gas-phase proton-transfer ligand exchange between WO2Cl2 and (CH3)2NNH2 forming WO2(CH3N(CH3)NH)Cl + HCl / CCSD(T)//ωB97X-D3(BJ) (remark: the same calculation in ωB97M-V missed its lab check on transition metals' reaction enthalpies) / 298 K reaction enthalpy: -12.8 kJ/mol
Si(100)-(2×1) with H-saturated dimers (1 H on each dimer Si), one impact of a neutral 50 eV Ar atom, incident at 75° from the normal, on a line that passes 1.61 Å from H 1.4 Å above the top and 0.75 Å from H 1.4 Å above the top, slab at 0 K, at the moment of the greatest force on the projectile / RPBE on r²SCAN geometries (remark: not checked against measurements; one trajectory, not a mean) / potential energy with respect to the substrate at rest and the projectile at infinite separation: 8.83 eV
bare monoclinic HfO2(001) substrate, ordered monolayer of the thiol C6H5F9S (R-SH → RS* + H*, R = 1H,1H,2H,2H-perfluorohexyl, H* on a surface anion), 1-molecule cell, 1.9 molecules/nm² / r²SCAN+rVV10 on rev-vdW-DF2 geometries (remark: not checked against measurements; the surface may rebuild to a lower form; includes a rearrangement of the surface) / reaction energy per molecule relative to the uncoated surface and gas-phase molecules (negative = favorable): -2.69 eV
Si2Zr (Cmcm), F bound to the Zr vacancy, F with 1 Si neighbours, host Si displaced off lattice sites, vacancy formation included, F from F2 gas, removed Zr referenced to the pure element / RPBE on rescaled r²SCAN geometries (remark: not checked against measurements) / heat of solution without zero-point correction: 1.71 eV / solution energy E_sol with r²SCAN ZPE: 1.75 eV
TS2 for H3PO4-assisted Si–O hydrolysis of SiF3-OSiF3 (SiO2 cluster model) in water, 3 further explicit waters, etchant at 1 mol/L, associative path; at this point: 2 H transfers / ωB97M-V/SMD//B3LYP-D4 / Wiberg index of the scissile Si–O bond to the leaving group: 0.61 / IAO charge on the central Si atom: 2.04 e / IAO charge on the leaving O: -1.02 e
amorphous In-Zn oxide (In:Zn = 1:5), O atom (neighbours In at 2.01 Å (which has 4 O), Zn at 2.01 Å (4 O), Zn at 2.12 Å (4 O), Zn at 2.27 Å (4 O); 2.29 Å from the defect) at an O vacancy (charge 0; the missing O was bonded to 1 In and 3 Zn; nearest metals Zn at 1.7 Å, Zn at 1.9 Å, Zn at 2.0 Å, In at 2.6 Å and Zn at 3.1 Å) / r²SCAN ΔSCF (remark: not checked against measurements; a learned potential made the glass; it may ionize in a larger cell) / ΔE_B(O 1s) with respect to the pristine-film O average: -0.33 eV
Pt2Si (I4/mmm), unsupported 2.96-nm-thick nanosheet with (101) faces, made, [1-1-1] transport at 300 K, 27 atomic layers, two Pt-terminated surfaces with an as-cut outer Pt–Si interlayer distance of 0.82 Å / PBEsol on rescaled r²SCAN geometries (remark: not checked against measurements) / conductance per unit width in the ballistic limit: 18.0 G₀/nm / G_ballistic/A: 0.473 ×10¹⁵ S/m² / ballistic conductance per unit area normalised by its bulk value: 0.582 / electrical conductivity normalized to the bulk value for the same constant relaxation time: 0.438
monoclinic (P21/c) Hf0.5Zr0.5O2 with Ba on 3.12% of the cation sites and compensating vacancies on 1.56% of the O sites, clamped to the polar phase's (111) plane at +3% biaxial strain, in its own lowest orientation, one quasi-random Zr16Hf15BaO63 cell / LDA (remark: not checked against measurements) / relative energy with respect to the ferroelectric Pca2_1 film: -45.2 meV per formula unit